Calculations on Ca$_2$YTaO$_6$ (P2$_1$/c) with DFT-r2SCAN yield a shear modulus of 83 GPa and a Young's modulus of 212 GPa.

With DFT-PBE, we obtain for cristobalite-type BAsO4 (I-4) a shear modulus of 43 GPa and a Young's modulus of 102 GPa.

Calculations on LaNi$_2$Sn$_2$ (P2$_1$/m) with DFT-PBE yield a shear modulus of 26.6 GPa and a Young's modulus of 73 GPa.

With DFT-r2SCAN, we obtain for NaPt$_3$Cd$_4$ (P4/mmm) a shear modulus of 36 GPa and a Young's modulus of 98 GPa.

With DFT-PBE, we obtain for VIr3 (P63/mmc) a shear modulus of 191 GPa and a Young's modulus of 479 GPa.

With DFT-r2SCAN, we obtain for SiB$_2$P$_2$ (R3m) (NSP calculation) a shear modulus of 95 GPa and a Young's modulus of 234 GPa.

Calculations on PaN (Fm-3m) with DFT-r2SCAN yield a shear modulus of 101 GPa and a Young's modulus of 265 GPa.

Calculations on ZrTi$_4$N$_5$ (C2/m) with DFT-r2SCAN yield a shear modulus of 179 GPa and a Young's modulus of 442 GPa.